Calculated properties

## gaseous InBr3
rev-vdW-DF2//r2SCAN+rVV10 results
remark: only r2SCAN+rVV10 has a lab check's verdict
E(dimer) − 2E(monomer), per dimer: -1.05 eV